[PBEsol + Landauer transport] Si solute at the Σ9 (221)[1-10] STGB in fcc Cu, solute in place of Cu, solute density per area 5.21 nm⁻² (remark: the same calculation in r2SCAN missed its lab check on pure metals' clean boundaries; may not be converged): excess specific resistance relative to the clean boundary = 0.098 fΩ m², resistance-area product = 0.345 fΩ m², average reflection probability R = 28.2 %, Landauer conductance divided by cross-sectional area = 0.8180 ×10¹⁵ S/m²
[LAK + Landauer transport] Ru at the Σ5 (310)[001] symmetric tilt grain boundary in bcc Mo, solute in place of Mo, solute density per area 3.19 nm⁻² (remark: the same calculation in r2SCAN missed its lab check on pure metals' clean boundaries; may not be converged): excess specific resistance relative to the clean boundary = 0.087 fΩ m², resistance-area product = 0.790 fΩ m², average reflection probability R = 48.3 %, Landauer conductance divided by cross-sectional area = 0.6115 ×10¹⁵ S/m²
[LAK + Landauer transport] interstitial boron at the Σ3 (112)[1-10] symmetric tilt grain boundary in RuAl with the CsCl structure, solute coverage 1.15 atoms/nm² (remark: the same calculation in r2SCAN missed its lab check on pure metals' clean boundaries; may not be converged): excess specific resistance relative to the clean boundary = 0.023 fΩ m², resistance-area product = 0.720 fΩ m², average reflection probability R = 49.5 %, Landauer conductance divided by cross-sectional area = 0.6881 ×10¹⁵ S/m²
[LAK + Landauer transport] Si at the Σ7 (21-30)[0001] STGB in hcp Ru, solute in place of Ru, solute density per area 3.28 nm⁻² (remark: the same calculation in r2SCAN missed its lab check on pure metals' clean boundaries; the solute changed the boundary's structure; may not be converged): excess specific resistance relative to the clean boundary = 0.239 fΩ m², resistance-area product = 0.817 fΩ m², average reflection probability R = 54.5 %, Landauer conductance divided by cross-sectional area = 0.6668 ×10¹⁵ S/m²
[PBEsol + Landauer transport] S substituting for Al at the Σ5 (210)[001] symmetric tilt grain boundary in L12 Al3Sc, 0.89 solute atoms per nm² (remark: the same calculation in r2SCAN missed its lab check on pure metals' clean boundaries; may not be converged): excess specific resistance relative to the clean boundary = 0.2 fΩ m², resistance-area product = 1.68 fΩ m², average reflection probability R = 49.3 %, Landauer conductance divided by cross-sectional area = 0.2933 ×10¹⁵ S/m²
[LAK + Landauer transport] Cl substituting for Ti at the (011) twin boundary in C54 TiSi2, 3.53 solute atoms per nm², with a the shortest axis and c the longest (remark: the same calculation in r2SCAN missed its lab check on pure metals' clean boundaries; may not be converged): excess specific resistance relative to the clean boundary = 1.04 fΩ m², resistance-area product = 1.85 fΩ m², average reflection probability R = 53.3 %, Landauer conductance divided by cross-sectional area = 0.2874 ×10¹⁵ S/m²
[PBEsol + Landauer transport] Cl replacing Si at a (101) twin boundary in NiSi (MnP-type), solute coverage 0.99 atoms/nm² (remark: the same calculation in r2SCAN missed its lab check on pure metals' clean boundaries; a lower structure may exist; may not be converged): excess specific resistance relative to the clean boundary = 0.39 fΩ m², resistance-area product = 2.00 fΩ m², average reflection probability R = 55.8 %, Landauer conductance divided by cross-sectional area = 0.2792 ×10¹⁵ S/m²
[PBEsol + Landauer transport] interstitial B at the Σ3 (111)[1-10] symmetric tilt grain boundary in CsCl-type NiAl, 3.52 solute atoms per nm² (remark: the same calculation in r2SCAN missed its lab check on pure metals' clean boundaries; may not be converged): excess specific resistance relative to the clean boundary = 0.157 fΩ m², resistance-area product = 0.837 fΩ m², average reflection probability R = 47.6 %, Landauer conductance divided by cross-sectional area = 0.5687 ×10¹⁵ S/m²
[PBEsol + Landauer transport] H in the Σ = 5 (210) symmetric tilt boundary of fcc Rh, tilt axis [001], interstitial site, solute coverage 1.24 atoms/nm² (remark: the same calculation in r2SCAN missed its lab check on pure metals' clean boundaries; may not be converged): excess specific resistance relative to the clean boundary = -0.002 fΩ m², resistance-area product = 0.315 fΩ m², average reflection probability R = 42.5 %, Landauer conductance divided by cross-sectional area = 1.346 ×10¹⁵ S/m²